{"compound": "ordered W0.75Mo0.25S0.25Se1.75", "space_group": "P3m1, No. 156", "system": "neutral Mo self-interstitial (Mo(i)), periodic cell with 36 atoms", "method": "GFN1-xTB (tight binding)", "calculated energy gap between occupied and unoccupied states [eV]": 0.000}
{"compound": "CuPt-ordered In0.5Ga0.5As", "space_group": "R3m, No. 160", "method": "r2SCAN meta-GGA", "calculated energy gap between occupied and unoccupied states [eV]": 0.105}
{"compound": "ordered Ga0.5Al0.5As0.5Sb0.5", "space_group": "Pm, No. 6", "system": "neutral vacancy on the As sublattice (VAs) (site 2 of 2), periodic cell with 32 atoms", "method": "DFT (PBEsol)", "calculated energy gap between occupied and unoccupied states [eV]": 0.000}
{"compound": "ordered In0.5Ga0.5S0.25Se0.75", "space_group": "P3m1, No. 156", "system": "neutral vacancy on the Se sublattice (VSe) (site 2 of 3), +1% biaxial epitaxial strain on (0001) (ordered-phase indexing), 32-atom simulation cell", "method": "HSE06@PBE", "calculated energy gap between occupied and unoccupied states [eV]": 0.360}
{"compound": "magnesium tin nitride", "space_group": "P3m1, No. 156", "system": "substitutional O on the N site (ON) (next to 1 Mg and 3 Sn), x_O = 12.5%", "method": "LAK", "calculated energy gap between occupied and unoccupied states [eV]": 0.000}
{"compound": "indium aluminum arsenide In2AlAs3", "space_group": "P3m1, No. 156", "system": "neutral vacancy on the As sublattice (VAs) (next to 3 Al and 1 In), periodic cell with 24 atoms", "method": "DFT-LDA", "remark": "doubtful: the moment doesn't fit the electron count, so bands are partly filled on this k-mesh", "calculated energy gap between occupied and unoccupied states [eV]": 0.000}
{"compound": "ordered Ga0.625Al0.375As", "space_group": "P3m1, No. 156", "system": "neutral vacancy on the Ga sublattice (VGa) (site 3 of 5), periodic cell with 48 atoms", "method": "DFT (PBE)", "remark": "doubtful: the moment doesn't fit the electron count, so bands are partly filled on this k-mesh", "calculated energy gap between occupied and unoccupied states [eV]": 0.000}
{"compound": "magnesium zinc sulfide Mg6ZnS7", "space_group": "R-3m, No. 166", "system": "neutral S antisite on the Mg site (SMg) (site 3 of 3), periodic cell with 42 atoms", "method": "HSE06+D3(BJ)", "calculated energy gap between occupied and unoccupied states [eV]": 1.178, "net spin magnetization integrated over the cell [μB]": 2, "largest on-site spin moment [μB]": 0.646}
{"compound": "marcasite-type ruthenium diantimonide", "system": "substitutional Sn on the Sb site (SnSb), x_Sn = 25%", "method": "DFT (PBE)", "calculated energy gap between occupied and unoccupied states [eV]": 0.000}
{"compound": "Ge5Si", "space_group": "P21, No. 4", "method": "revPBE", "calculated energy gap between occupied and unoccupied states [eV]": 0.000}
{"compound": "tungsten disulfide", "space_group": "P63/mmc, No. 194", "system": "substitutional Sb on the W site (SbW), 1 out of 8", "method": "GFN1-xTB (tight binding)", "calculated energy gap between occupied and unoccupied states [eV]": 0.000}
{"compound": "ordered In0.5Ga0.5Te", "space_group": "I4/mcm, No. 140", "system": "substitutional Sn on the Ga site (SnGa), 1 out of 8", "method": "DFT (PBEsol)", "remark": "doubtful: the moment doesn't fit the electron count, so bands are partly filled on this k-mesh", "calculated energy gap between occupied and unoccupied states [eV]": 0.000}
{"compound": "FePI", "space_group": "Pmn21, No. 31", "system": "neutral vacancy on the Fe sublattice (VFe), periodic cell with 24 atoms", "method": "DFT (PBEsol)", "remark": "doubtful: the moment doesn't fit the electron count, so bands are partly filled on this k-mesh", "calculated energy gap between occupied and unoccupied states [eV]": 0.000}
{"compound": "In4Ga2PNAs4", "space_group": "C222, No. 21", "method": "PBE+D3", "remark": "doubtful: the k-points may have missed a band edge, or a crossing of bands", "calculated energy gap between occupied and unoccupied states [eV]": 0.017}
{"compound": "Sb2STe2", "space_group": "P1", "method": "PBE+D3", "calculated energy gap between occupied and unoccupied states [eV]": 0.143}
{"compound": "ordered BiSbSe0.5Te2.5", "system": "neutral Te antisite on the Bi site (TeBi) in a sheet, periodic cell with 20 atoms", "method": "HSE06 hybrid DFT", "calculated energy gap between occupied and unoccupied states [eV]": 0.000}
{"compound": "spinel cobalt gallate", "system": "neutral interstitial Li atom (Li(i)), periodic cell with 28 atoms", "method": "HSE06 hybrid DFT", "calculated energy gap between occupied and unoccupied states [eV]": 1.157, "net spin magnetization integrated over the cell [μB]": 1, "largest on-site spin moment [μB]": 2.689}
{"compound": "indium gallium aluminum antimonide In2Ga3AlSb6", "space_group": "P3m1, No. 156", "system": "substitutional Ge on the Sb site (GeSb) (site 6 of 6), 1 out of 18", "method": "DFT-LDA", "calculated energy gap between occupied and unoccupied states [eV]": 0.000}
{"compound": "cubic indium arsenide", "space_group": "F-43m, No. 216", "system": "substitutional Mg on the In site (MgIn), x_Mg = 25%", "method": "WC", "calculated energy gap between occupied and unoccupied states [eV]": 0.000}
{"compound": "indium gallium aluminum antimonide InGaAlSb3", "space_group": "Pmm2, No. 25", "system": "substitutional Te on the Sb site (TeSb) (site 4 of 6), 1 out of 12", "method": "DFT-LDA", "calculated energy gap between occupied and unoccupied states [eV]": 0.000}
{"compound": "Ba2H6CoO6", "space_group": "P21/c", "method": "HSE06 hybrid DFT", "calculated energy gap between occupied and unoccupied states [eV]": 4.635, "largest on-site spin moment [μB]": 2.590}
{"compound": "ordered Ge0.75Si0.25", "space_group": "P3m1, No. 156", "system": "substitutional Ga on the Si site (GaSi) (site 1 of 2), 1 out of 8", "method": "GFN1-xTB (tight binding)", "calculated energy gap between occupied and unoccupied states [eV]": 0.000}
{"compound": "In4N3P", "space_group": "P-43m", "system": "Si substituting for P, 1 in 4", "method": "LAK", "calculated energy gap between occupied and unoccupied states [eV]": 0.000}
{"compound": "stannite copper zinc germanium selenide", "method": "DFT (PBEsol)", "calculated energy gap between occupied and unoccupied states [eV]": 0.000}
{"compound": "hafnium zirconium selenide Hf2ZrSe6", "space_group": "P-3m1, No. 164", "system": "substitutional I on the Se site (ISe) (site 1 of 3), 1 out of 24", "method": "DFT (PBEsol)", "calculated energy gap between occupied and unoccupied states [eV]": 0.000}
{"compound": "ordered W0.5Mo0.5SSe", "space_group": "P-6m2, No. 187", "system": "neutral vacancy on the Mo sublattice (VMo), periodic cell with 24 atoms", "method": "HSE06 hybrid DFT", "remark": "doubtful: the moment doesn't fit the electron count, so bands are partly filled on this k-mesh", "calculated energy gap between occupied and unoccupied states [eV]": 0.000, "net spin magnetization integrated over the cell [μB]": 1.5, "largest on-site spin moment [μB]": 0.182}
{"compound": "β-magnesium silicide", "system": "neutral Si self-interstitial (Si(i)), periodic cell with 24 atoms", "method": "HSE06 hybrid DFT", "calculated energy gap between occupied and unoccupied states [eV]": 0.000}
{"compound": "ordered AlAs0.25Sb0.75", "space_group": "I-42m, No. 121", "system": "substitutional Pb on the Al site (PbAl), x_Pb = 6.25%", "method": "DFT (PBEsol)", "calculated energy gap between occupied and unoccupied states [eV]": 0.000}
{"compound": "ordered Hg0.5Zn0.5Te", "space_group": "P-4m2, No. 115", "system": "substitutional Bi on the Te site (BiTe), x_Bi = 25%", "method": "AM05", "calculated energy gap between occupied and unoccupied states [eV]": 0.000}
{"compound": "ordered W0.5Mo0.5Se0.5Te1.5", "space_group": "P3m1, No. 156", "system": "neutral W antisite on the Te site (WTe) (site 1 of 3), periodic cell with 24 atoms", "method": "DFT (PBEsol)", "calculated energy gap between occupied and unoccupied states [eV]": 0.000}
{"compound": "cubic magnesium germanide", "system": "neutral interstitial B atom (B(i)), periodic cell with 24 atoms", "method": "B3LYP", "calculated energy gap between occupied and unoccupied states [eV]": 0.000}
{"compound": "Ga6P5As", "space_group": "P3m1, No. 156", "system": "neutral vacancy on the P sublattice (VP) (site 2 of 5), periodic cell with 36 atoms", "method": "HSE06 hybrid DFT", "calculated energy gap between occupied and unoccupied states [eV]": 0.000, "largest on-site spin moment [μB]": 0.082}